Calculated properties

According to HSE06+D3(BJ)//r²SCAN+rVV10, a single Al atom adsorbed on bare Si(100) in the p(2×2) asymmetric-dimer reconstruction (adsorbed without reacting with the surface) (remark: the same calculation in r2SCAN+rVV10 missed its lab check; the program warned about an electronic state) has an energy gain on adsorption of an isolated atom, E(slab) + E(free atom) − E(adatom/slab) of 3.14 eV. At the rev-vdW-DF2 level, a single Mo adatom on chlorinated monoclinic HfO2(-111), with 2.3 terminal Cl and 6.9 bridging Cl per nm² (including any reaction with the surface) (remark: the same calculation in r2SCAN+rVV10 missed its lab check; it reacts with the surface, and a lower structure may well be missing) shows an energy gain on adsorption of an isolated atom, E(slab) + E(free atom) − E(adatom/slab) of 2.43 eV. According to RPBE, an adsorbed Sn monomer on the clean (001) surface of beta-Mo2N (adsorbed without reacting with the surface) (remark: the same calculation in r2SCAN+rVV10 missed its lab check) has an energy gain on adsorption of an isolated atom, E(slab) + E(free atom) − E(adatom/slab) of 3.52 eV. According to HSE06+D3(BJ)//r²SCAN+rVV10, a single Ta adatom supported on a MoS2 monolayer sheet (adsorbed without reacting with the surface) (remark: the same calculation in r2SCAN+rVV10 missed its lab check; rests on an intact structure that is metastable against reacting with the surface) has an energy gain on adsorption of an isolated atom, E(slab) + E(free atom) − E(adatom/slab) of 3.05 eV. According to HSE06+D3(BJ)//r²SCAN+rVV10, a single Bi adatom on monolayer WSe2 (unreacted with the surface) (remark: the same calculation in r2SCAN+rVV10 missed its lab check) has an energy gain on adsorption of an isolated atom, E(slab) + E(free atom) − E(adatom/slab) of 0.55 eV. According to rev-vdW-DF2, a single Rh adatom on α-cristobalite SiO2(101) with 4.9 Si-H per nm² (surface reaction allowed) (remark: the same calculation in r2SCAN+rVV10 missed its lab check; it reacts with the surface, and a lower structure may well be missing) has an energy gain on adsorption of an isolated atom, E(slab) + E(free atom) − E(adatom/slab) of 2.78 eV. At the r²SCAN+rVV10 level, Ag adatom on bare TiN(111), Ti-terminated (adsorbed without reacting with the surface) (remark: this method missed its lab check; the program warned about an electronic state; the slab's magnetism may be an artefact) shows an energy gain on adsorption of an isolated atom, E(slab) + E(free atom) − E(adatom/slab) of 3.23 eV. According to r²SCAN+rVV10, a Ta adatom on Co(0001) (adsorbed without reacting with the surface) (remark: this method missed its lab check) has an energy gain on adsorption of an isolated atom, E(slab) + E(free atom) − E(adatom/slab) of 6.57 eV. At the RPBE level, a single Ti adatom on Ru(0001), with a quarter layer of O in hcp hollows (2×2) (surface reaction allowed) (remark: the same calculation in r2SCAN+rVV10 missed its lab check; it reacts with the surface, and a lower structure may well be missing) shows an energy gain on adsorption of an isolated atom, E(slab) + E(free atom) − E(adatom/slab) of 6.34 eV. At the GGA-PBEsol level, an isolated Ir adatom on H-terminated Ge(100)-(2×1) (one H per dimer atom) (surface reaction allowed) (remark: the same calculation in r2SCAN+rVV10 missed its lab check; it reacts with the surface, and a lower structure may well be missing) shows an energy gain on adsorption of an isolated atom, E(slab) + E(free atom) − E(adatom/slab) of 6.22 eV. At the HSE06+D3(BJ)//r²SCAN+rVV10 level, a lone W ad-atom directly on InP(110), with no layer in between (surface reaction allowed) (remark: the same calculation in r2SCAN+rVV10 missed its lab check; it reacts with the surface, and a lower structure may well be missing) shows an energy gain on adsorption of an isolated atom, E(slab) + E(free atom) − E(adatom/slab) of 5.01 eV. According to RPBE, a Rh adatom on W(110) (adsorbed without reacting with the surface) (remark: the same calculation in r2SCAN+rVV10 missed its lab check) has an energy gain on adsorption of an isolated atom, E(slab) + E(free atom) − E(adatom/slab) of 5.75 eV. At the GGA-PBEsol level, a single Ru adatom on bare wurtzite ZnO(10-10) (adsorbed without reacting with the surface) (remark: the same calculation in r2SCAN+rVV10 missed its lab check; rests on an intact structure that is metastable against reacting with the surface) shows an energy gain on adsorption of an isolated atom, E(slab) + E(free atom) − E(adatom/slab) of 2.51 eV. At the rev-vdW-DF2 level, a single Zn adatom on bare AlN(10-10) (unreacted with the surface) (remark: the same calculation in r2SCAN+rVV10 missed its lab check) shows an energy gain on adsorption of an isolated atom, E(slab) + E(free atom) − E(adatom/slab) of 0.75 eV. At the GGA-PBEsol level, an individual Al adatom on monolayer graphene (adsorbed without reacting with the surface) (remark: the same calculation in r2SCAN+rVV10 missed its lab check) shows an energy gain on adsorption of an isolated atom, E(slab) + E(free atom) − E(adatom/slab) of 1.26 eV. At the RPBE level, Rh/Rh(111), single adatom (adsorbed without reacting with the surface) (remark: the same calculation in r2SCAN+rVV10 missed its lab check) shows an energy gain on adsorption of an isolated atom, E(slab) + E(free atom) − E(adatom/slab) of 3.64 eV.